DFT results

| Crystal | System | Theory | Remark | Result |
|---|---|---|---|---|
| reaction Co(EtCp)2* → Co(EtCp)* + (EtCp)* on Si-terminated CoSi2(111) precovered with 5.4 Cl per nm² | simulation cell of 1.49 nm² in the surface plane | RPBE//rev-vdW-DF2 | includes a transfer of charge that depends on the cell, and is probably overstated; the saddle has no imaginary mode on a rigid slab; DFT didn't follow the whole path; the saddle is mainly another motion than the bond's breaking | reaction barrier measured from the adsorbed reactant 3.66 eV |
| reaction Hf(MeCp)2(CH3)* → Hf(MeCp)2* + CH3* on Hf/N-terminated HfN(100) | - | optB88-vdW//rev-vdW-DF2 | the same calculation in rev-vdW-DF2 missed its lab check | reaction barrier measured from the adsorbed reactant 0.55 eV |
| reaction SiFI3* → SiI3* + F* on Si-terminated ZrSi2(021) (axes c < a < b) | - | RPBE//rev-vdW-DF2 | the path may rise further; only an estimate, as no saddle converged; further bonds break past the saddle; the reactant is unbound in this method, so this means little | reaction barrier measured from the adsorbed reactant 0.06 eV |
| formation of HCO* and OH* from HCOOH* on ruthenium (0001) precovered with CH2CHCH2 at an areal density of 2.9 × 10¹⁴ cm⁻² | simulation cell of 1.02 nm² in the surface plane | rev-vdW-DF2 | this method missed its lab check on clean surfaces' barriers | reaction barrier measured from the adsorbed reactant 0.18 eV; transition-state energy relative to that on the clean surface, both referenced to the gas phase -0.03 eV |
| the reaction CH* → C* + H* on Ir(100) | - | rev-vdW-DF2 | this method missed its lab check | reaction barrier measured from the adsorbed reactant 1.03 eV |
| CH2CCH* → CHCCH* + H* on N/Ti-terminated TiN(100) | - | RPBE//rev-vdW-DF2 | - | reaction barrier measured from the adsorbed reactant 2.01 eV |
| HI* decomposition into H* + I* on molybdenum/silicon-terminated tetragonal MoSi2(110) | - | rev-vdW-DF2 | this method missed its lab check | reaction barrier measured from the adsorbed reactant 0.12 eV; ETS relative to the gas-phase reactant -0.69 eV |
| surface reaction CH3N(CH)CH2_ads → CH3NCH2_ads + CH_ads on NiAl(100), Al termination | - | RPBE//rev-vdW-DF2 | - | reaction barrier measured from the adsorbed reactant 1.06 eV |
| RhCl(PF3)2* → RhCl(PF3)* + PF3* on Rh(211) precovered with 5.6 Cl atoms/nm² | simulation cell of 1.78 nm² in the surface plane | r2SCAN+rVV10//rev-vdW-DF2 | the same calculation in rev-vdW-DF2 missed its lab check on clean surfaces' barriers; a bond is so stretched that an adsorbate may be little more than its pieces; an adsorbed state may be short-lived; it may split as it lands; the slab's lower magnetic state isn't used | reaction barrier measured from the adsorbed reactant 0.05 eV |
| Mo(acac)2* → Mo(CH3C(O)CHC(CH2)O)(acac)* + H* on Mo(111) | acac: acetylacetonate | optB88-vdW//rev-vdW-DF2 | the same calculation in rev-vdW-DF2 missed its lab check | reaction barrier measured from the adsorbed reactant 0.72 eV |
| CuI* → Cu* + I* on θ-CuAl2(001) terminated by Al, CH3CH(CH2)CH3-precovered at 3.4 per nm² | simulation cell of 1.46 nm² in the surface plane | optB88-vdW//rev-vdW-DF2 | the same calculation in rev-vdW-DF2 missed its lab check on clean surfaces' barriers; the surface itself rearranges; DFT didn't follow the whole path | reaction barrier measured from the adsorbed reactant 0.23 eV; ETS − E(separately adsorbed products) 0.61 eV; ETS relative to the gas-phase reactant -3.06 eV; transition-state energy relative to that on the clean surface, both referenced to the gas phase -0.16 eV |
| on-surface decomposition of Al(N(CH3)2)3I* to Al(N(CH3)2)2I* and N(CH3)2* on the Al-terminated D023 ZrAl3(110) slab | - | RPBE//rev-vdW-DF2 | - | reaction barrier measured from the adsorbed reactant 0.67 eV |
| the reaction Ni(tmeda)Cl2* → Ni(tmeda)Cl* + Cl* on Ni/Si-terminated NiSi(111) precovered with 2.6 N(CH3)2 per nm² | 1.54 nm² cell, tmeda: tetramethylethylenediamine | RPBE//rev-vdW-DF2 | an adsorbed state may be short-lived; the barrier may be too high, as the path starts above the reactants' lowest state; may be bound too weakly, as this method favours another spin; the reactant is unbound in this method, so this means little | reaction barrier measured from the adsorbed reactant 1.72 eV |
| fragmentation of surface-bound RuCl2(CO)3 into RuCl2(CO)2 and CO adsorbates on Al-terminated RuAl(100) after preadsorption of 13.0 × 10¹⁴ H atoms/cm² | simulation cell of 1.07 nm² in the surface plane | RPBE//rev-vdW-DF2 | the layer rearranges into a higher form than its reference, and a lower one may exist; it may split as it lands; the barrier may be too high, as the path starts above the reactants' lowest state | reaction barrier measured from the adsorbed reactant 0.71 eV |
| reaction SiHCl3* → SiHCl2* + Cl* on Si-terminated C54-TiSi2(111) precovered with 3.9 (Cp) per nm² | simulation cell of 1.82 nm² in the surface plane | rev-vdW-DF2 | this method missed its lab check on clean surfaces' barriers; the layer has a lower arrangement that the search missed | reaction barrier measured from the adsorbed reactant 1.89 eV; ETS relative to the gas-phase reactant 1.51 eV |
| SiCl4* dissociating to SiCl3* and Cl* on δ-Ni2Si(100) (b < a < c), Ni-terminated and precovered with 22.9 Ni/nm² | simulation cell of 1.05 nm² in the surface plane | r2SCAN+rVV10//rev-vdW-DF2 | the same calculation in rev-vdW-DF2 missed its lab check on clean surfaces' barriers; may include the slab's own magnetism; the saddle is mainly another motion than the bond's breaking; further bonds break past the saddle | reaction barrier measured from the adsorbed reactant 0.14 eV; ETS relative to the gas-phase reactant -0.95 eV |
| reaction Ti(CH3CH(CH3)O)2* → Ti(CH3CH(CH2)O)(CH3CH(CH3)O)* + H* on Si/Ti-terminated Ti5Si3(0001) | - | r2SCAN+rVV10//rev-vdW-DF2 | the same calculation in rev-vdW-DF2 missed its lab check; run without spin, with rev-vdW-DF2's change with spin added; the program warned about an electronic state | reaction barrier measured from the adsorbed reactant 0.52 eV |
| surface reaction SiH3CH3_ads → CH3_ads + SiH3_ads on Mo5Si3(110), Si termination | - | r2SCAN+rVV10//rev-vdW-DF2 | the same calculation in rev-vdW-DF2 missed its lab check; it probably has a faster way to split | reaction barrier measured from the adsorbed reactant 1.87 eV; ETS relative to the gas-phase reactant 0.49 eV |
| the reaction MoF5* → MoF4* + F* on Si-terminated Mo3Si(110) precovered with 14.8 F per nm² | 1.35 nm² cell | optB88-vdW//rev-vdW-DF2 | the same calculation in rev-vdW-DF2 missed its lab check on clean surfaces' barriers; the surface itself rearranges; an adsorbed state may be short-lived; the layer has a lower arrangement that the search missed; the layer rearranges into a higher form than its reference, and a lower one may exist; may include a further rebuilding of the surface; only an estimate, as no saddle converged | reaction barrier measured from the adsorbed reactant 1.70 eV |
| splitting of surface-bound Si2H6 into surface-bound SiH3SiH2 and H on the Co/Si-terminated (100) face of CoSi already carrying 4.3 PF3 adsorbates per square nanometer | simulation cell of 1.17 nm² in the surface plane | optB88-vdW//rev-vdW-DF2 | the same calculation in rev-vdW-DF2 missed its lab check on clean surfaces' barriers | reaction barrier measured from the adsorbed reactant 0.24 eV; ETS − E(separately adsorbed products) 0.03 eV; ETS relative to the gas-phase reactant -0.94 eV; transition-state energy relative to that on the clean surface, both referenced to the gas phase 0.89 eV |
| SiH3Cl* scission to SiH2Cl* + H* on Si-terminated RhSi (011) (MnP structure type, axis convention b < a < c) precovered by 10.1 F nm⁻² | simulation cell of 1.58 nm² in the surface plane | RPBE//rev-vdW-DF2 | the surface itself rearranges; the layer rearranges into a lower form than its reference; an adsorbed state may be short-lived; the layer has a lower arrangement that the search missed; the saddle has no imaginary mode on a rigid slab; counts from the reactant's rearranged layer; may include a further rebuilding of the surface; the saddle is mainly another motion than the bond's breaking; the reactant is unbound in this method, so this means little | reaction barrier measured from the adsorbed reactant 0.29 eV |
| reaction Al(CH3CH(CH2)CH3)2(Cp)* → Al(CH3CH(CH2)CH3)2* + (Cp)* on Al/Cu-terminated η2-CuAl(001) (axes b < c < a) | - | rev-vdW-DF2 | this method missed its lab check; an adsorbate's ring lies on the surface, and has nearly left its metal | reaction barrier measured from the adsorbed reactant 0.29 eV |
| dissociation of adsorbed AlH(CH3)Cl into Al(CH3)Cl* and H* on Al-terminated Ni2Al3(10-11) | - | rev-vdW-DF2 | this method missed its lab check | reaction barrier measured from the adsorbed reactant 0.44 eV; ETS relative to the gas-phase reactant -1.85 eV |
| iodine transfer from adsorbed SiI2 to the Si-terminated HfSi(210) surface (b < c < a setting) to form adsorbed SiI | - | r2SCAN+rVV10//rev-vdW-DF2 | the same calculation in rev-vdW-DF2 missed its lab check | reaction barrier measured from the adsorbed reactant 0.20 eV; ETS relative to the gas-phase reactant -3.23 eV |
| reaction PtO(MeCp)* → Pt(MeCp)* + O* on Pt(111) | - | r2SCAN+rVV10//rev-vdW-DF2 | the same calculation in rev-vdW-DF2 missed its lab check; an adsorbate's ring lies on the surface, and has nearly left its metal | reaction barrier measured from the adsorbed reactant 0.29 eV |